Simulation summary

When NdLaCo10 in Pmmm, #47 (-0.5% biaxial strain in the (100) plane) is calculated with DFT-PBE, the magnetization M is 1.4 μ_B/atom.